r²SCAN+rVV10 run on P63mc ZnO(10-10) on Pna21 ZnSiN2(100) finished: W_sep = 3.69 J/m², shortest nearest-neighbor distance across the interface = 1.71 Å, interface dipole (ID) = -0.673 eV
r²SCAN+rVV10 run on cubic NaCl(110)/orthorhombic Ba2ZnAs2(010) stack finished: W_sep = 0.485 J/m², shortest nearest-neighbor distance across the interface = 2.83 Å, interface dipole (ID) = 0.321 eV